Computed values

r2SCAN meta-GGA predicts that Sn substituting for P (site 5 of 5) in InGa5P5As (Cm) (1 in 15) has a lattice constant a of 13.33 Å, a lattice constant b of 3.905 Å, a lattice constant c of 11.32 Å, a mean distance from the doped site to its 4 nearest neighbours of 2.620 Å and a change in volume per atom of 1.907 %.

HSE06 hybrid DFT predicts that MgGa2Te4 (C2) has a lattice constant a of 8.778 Å, a lattice constant b of 11.83 Å, a lattice constant c of 6.208 Å, a density of 4.912 g/cm³, a mean distance to the nearest neighbour of 2.661 Å and a mean distance from Ga to its 4 nearest neighbours of 2.639 Å.

r2SCAN meta-GGA gives a gold substitutional on vanadium (Au_V) in CsCl-type VRu (1 in 16) a lattice constant a of 2.999 Å, a mean distance from the doped site to its 8 nearest neighbours of 2.740 Å and a change in volume per atom of 1.259 %.

r2SCAN meta-GGA predicts that Ga8AsSb7 (Amm2) has a lattice constant a of 4.304 Å, a lattice constant b of 17.18 Å and a lattice constant c of 12.13 Å.

Experiment gives SrZnSi (P63/mmc) a = 4.3, c = 9.02 Å (Ni2In type, X-ray diffraction) and a density of 4.13 g/cm³ (Ni2In type, direct density measurement). r2SCAN meta-GGA gives hexagonal SrZnSi (P63/mmc, No. 194) a lattice constant a of 4.271 Å, a lattice constant c of 9.052 Å, a density of 4.206 g/cm³, a mean distance to the nearest neighbour of 2.760 Å and a shortest distance between two atoms of 2.466 Å.

r2SCAN meta-GGA predicts that a titanium substitutional on tin (Ti_Sn) in ordered chalcopyrite zinc tin phosphide (1 in 10) has a lattice constant a of 5.637 Å, a lattice constant c of 11.29 Å, a mean distance from the doped site to its 4 nearest neighbours of 2.403 Å and a change in volume per atom of -0.752 %.

r2SCAN meta-GGA gives Ti5TaAl6 (Cmmm) a lattice constant a of 5.618 Å, a lattice constant b of 8.150 Å and a lattice constant c of 8.448 Å.

r2SCAN meta-GGA gives a nickel substitutional on cobalt (Ni_Co) (next to 8 Co) in cubic Co3Ga (Fm-3m, No. 225) (1 in 24) a lattice constant a of 5.668 Å, a mean distance from the doped site to its 8 nearest neighbours of 2.467 Å and a change in volume per atom of -0.061 %.